{"formula": "AuSrSb", "sg": "P-6m2", "xc": "r2SCAN+rVV10", "absolute value of the nuclear quadrupole coupling constant of antimony [MHz]": 308, "highest ν_NQR(Sb) [MHz]": 92.3}
{"formula": "InCuCl4", "sg": "I-4", "xc": "r2SCAN+rVV10", "absolute value of the nuclear quadrupole coupling constant of indium [MHz]": 12.4, "highest ν_NQR(In) [MHz]": 2.07, "principal component of the electric field gradient at the chlorine site [×10²¹ V/m²]": 15.1, "EFG asymmetry (Cl)": 0.72, "absolute value of the nuclear quadrupole coupling constant of chlorine [MHz]": 29.8, "highest ν_NQR(Cl) [MHz]": 16.1}